AuAsSe [Pca21] / r2SCAN+rVV10 / rms vibrational amplitude of Se in the a direction at 298 K: 0.141 Å / square root of the b-axis mean-square displacement of Se at 298 K: 0.091 Å / square root of the c-axis mean-square displacement (MSD) of Se at 298 K: 0.093 Å